Experiment gives Ni2Si (Pnma) a work function of 4.94 eV. Calculations on the (111) surface of Ni2Si (dinickel silicide) (space group No. 62) (outer planes as cut: Si/Si/Ni/Ni at depths of 0.0/0.2/0.8/0.9 Å, axes: 5.0 × 3.7 × 7.0 Å) with optB88-vdW//rev-vdW-DF2 (remark: not checked against measurements) yield an E_vac − EF of 5.06 eV. Calculations on In-site Ag in ZnInGaO4 (indium gallium zinc oxide) (space group No. 160) with r2SCAN (remark: the spin is unsure) yield a number of unpaired electrons in the +2 charge state of 0.0, a number of unpaired electrons in the +1 charge state of 1, a number of unpaired electrons in the 0 charge state of 2, a number of unpaired electrons in the -1 charge state of 1, a number of unpaired electrons in the -2 charge state of 0.0 and an Ag local moment for q = +1 (PAW sphere) of 0.29 μB. With HSE06+rVV10 on r2SCAN+rVV10 geometries, we obtain for one Mn atom on free-standing monolayer 1H-WSe2 with two neighbouring Se vacancies in the upper face (where it lands from above, in a periodic sheet of 79 atoms) a top filled electronic level, measured from the vacuum level on the side where the atom sits of -5.36 eV and a LUMO energy relative to the vacuum level on the atom's side of -3.86 eV. Calculations on the gas-phase ion-pair formation e⁻ + SiHMe(OEt) → SiH(OEt)⁺ + CH3⁻ + e⁻ with r2SCAN-D4//ωB97X-D3(BJ) (remark: not checked against measurements) yield a 0 K thermochemical threshold energy of 10.52 eV. With CCSD(T)//ωB97X-D3(BJ), we obtain for the gas-phase dissociative ionization e⁻ + TaMeCl → TaCl⁺ + CH3 + 2 e⁻ (remark: not checked against measurements; a ground state's spin is unsure) a 0 K thermochemical threshold energy of 10.43 eV. Calculations on a hydroxyl's O at interstitial H (charge +1) in a-InZnO (In:Zn = 5:1) with LAK ΔSCF on r2SCAN geometries (remark: a learned potential made the glass) yield a 1-standard-deviation spread of the O 1s XPS chemical shift over 8 sites of 0.34 eV. Calculations on a 5-layer stack of MoS2 in AbA CaC AbA BcB CaC stacking (sites lettered from the bottom, anions in capitals) with HSE06 on r2SCAN+rVV10 geometries (remark: not checked against measurements) yield a valence-band maximum (VBM) at Γ vs. vacuum above the slab of -5.835 eV, a fraction of the VBM state localized on layer 1 from the bottom of 2 %, a fraction of the VBM state localized on layer 2 from the bottom of 11 %, a fraction of the VBM state localized on layer 3 from the bottom of 32 %, a fraction of the VBM state localized on layer 4 from the bottom of 41 % and a fraction of the VBM state localized on layer 5 from the bottom of 14 %. With RPBE//rev-vdW-DF2, we obtain for the reaction BH2N(C(CH3)(NCH3))(CH3)* → Me-amd* + BH2* on Ir(111) (Me-amd: N,N'-dimethylacetamidinate) (remark: not checked against measurements; a bond is so stretched that an adsorbate may be little more than its pieces) a reaction energy at infinite separation of the adsorbed species of -0.16 eV. Calculations on Ga-site Fe in alpha-gallium nitride (charge -1, spin 2, about Cs symmetry, nucleus: N with 3 Ga at 1.90 to 1.91 Å and 1 Fe at 2.06 Å, 2.06 Å from the atom with the most spin) with r2SCAN on HSE06 geometries yield an e²Qq/h (¹⁴N) of -1.25 MHz and a spin-up minus spin-down electron count in the atom's Voronoi cell of 0.070 electrons. With PBE0-D3(BJ), we obtain for gaseous AlMeCl2(NCMe) (NCMe: acetonitrile) an Al-C bond length (central atom to ligand) of 1.940 Å, an Al-Cl bond length (central atom to ligand) of 2.132 Å, an Al-N bond length (central atom to ligand) of 2.002 Å, a q(Al) of the central atom, IAO of 1.02 e and a Q_Bader of the central Al of 2.41 e. With PBEsol on r2SCAN+rVV10 geometries, we obtain for Mg/Nb-substituted SrHfO3 in the perovskite structure (1 Hf-site Mg and 2 Hf-site Nb per 8 f.u.) (lowest arrangement found, stress-free, space group P-1, pseudocubic axes a ≤ b ≤ c) (remark: not checked against measurements) an average Born effective charge of Nb along the a axis of 7.08 e, an average Born effective charge of Nb along the b axis of 6.53 e, a Born effective charge along c averaged over all Nb ions of 6.54 e, an average Born effective charge of Hf along the a axis of 5.82 e, an average Born effective charge of Hf along the b axis of 5.86 e and a Born effective charge along c averaged over all Hf ions of 5.85 e. Calculations on MnP-type PdSi (space group Pnma) ((011) top surface, current along [100], single crystal with fully diffuse surfaces) with r2SCAN + a Boltzmann size-effect model (remark: not checked against measurements; its bulk resistivity comes from a calculation that missed its lab check) yield a resistivity of a 5 nm wide square wire at 295 K of 24.7 μΩ·cm, a resistivity of a 10 nm wide square wire at 295 K of 18.6 μΩ·cm and a resistivity of a 20 nm wide square wire at 295 K of 15.4 μΩ·cm.